Simulation summary

[DFT-r2SCAN] V6ReGa [Pm-3], (110) surface: work function = 3.9 eV
[r2SCAN+rVV10] Ti2TcIr [Fm-3m], (221) surface: work function = 4.0 eV
[DFT-r2SCAN] niobium gallium carbide Nb4GaC2 [Cmcm], (023) facet: work function = 3.7 eV
[r2SCAN+rVV10] Y3Zn2Al [P-3m1], (01-14) surface: work function = 3.7 eV
[DFT-r2SCAN] scandium germanide Sc2Ge [Pnma], (013) facet: work function = 3.6 eV
[DFT-r2SCAN] (10-12)-oriented Mn10Ge3Si3 surface [P-62m]: work function = 4.3 eV
[r2SCAN+rVV10] Hf5AgSn3 [P63/mcm], (10-10) surface: work function = 4.3 eV
[DFT-r2SCAN] (001)-oriented intermetallic MnPtZn2 surface [Pmmn]: work function = 4.5 eV
[DFT-r2SCAN] (112)-oriented intermetallic Hf2Sn surface [I4/mcm]: work function = 3.9 eV
[DFT-r2SCAN] erbium copper aluminum silicide Er3CuAl3Si2 [P-62m], (20-21) facet: work function = 3.9 eV
[DFT-r2SCAN] nickel zinc germanide Ni2ZnGe2 [P-3m1], (01-11) facet, no spin: work function = 4.6 eV
[DFT-r2SCAN] Ti3Al5 [P4/mmm], (104) surface: work function = 4.3 eV
[DFT-r2SCAN] rhodium boride Rh3B [Pnma], (110) facet: work function = 5.1 eV
[DFT-PBEsol] technetium silicide Tc5Si3 [I4/mcm], (100) facet: work function = 4.6 eV
[DFT-r2SCAN] TiAg3 [Pmmn], (011) surface: work function = 4.3 eV
[DFT-PBEsol] (10-14)-oriented intermetallic Nb7Ni6 surface [R-3m], no spin: work function = 4.1 eV
[r2SCAN+rVV10] (011)-oriented intermetallic La7Ru3 surface [Pnma]: work function = 2.6 eV
[RPBE] Pd7Ge [Fm-3m], (110) surface: work function = 4.6 eV
[DFT-r2SCAN] zirconium aluminum telluride Zr6AlTe2 [P-62m], (10-10) facet: work function = 3.6 eV
[r2SCAN+rVV10] (103)-oriented intermetallic Ta5Mo surface [P4/mmm]: work function = 4.9 eV
[DFT-r2SCAN] (100)-oriented L10 NiPt surface [P4/mmm]: work function = 4.7 eV
[r2SCAN+rVV10] (110)-oriented intermetallic Er2CuAl surface [P4/mmm]: work function = 3.6 eV
[r2SCAN+rVV10] hafnium titanium nitride HfTi4N4 [C2/m], (101) facet: work function = 3.1 eV
[DFT-r2SCAN] (001)-oriented Mg24Zn4Ni3SnO32 surface [I4/mmm]: work function = 3.5 eV